SG4 predicts that Ag5Pd (P-62m) has a calculated VBM–CBM gap of 0.00 eV.
GGA-PBEsol gives Ge3O4 (Pbam) a volume of 12.9 A^3/atom.
DD-RSH-CAM gives Se3SiZn (R-3) a calculated VBM–CBM gap of 1.80 eV.
GGA-PBEsol predicts that AuBrCs2 (P4/mmm) has a static dielectric constant ε_0 of 8.4.